Calculated properties

Formula	Symmetry	Functional	Result
ThIrBC	P4/nmm	r2SCAN meta-GGA	DOS at EF with SOC 0.23 per eV per atom
intermetallic TiTaMnCo	P4mm	r2SCAN meta-GGA	local magnetic moment on Ti -0.03 μ_B; local magnetic moment on Mn -0.15 μ_B; local magnetic moment on Co 1.36 μ_B